Simulation summary

Within DFT-PBEsol, Fe$_6$AlAsN$_2$(100) surface (space group I$\bar{4}$2m) (7.8 Å film) is found to have a work function of 4.00 eV.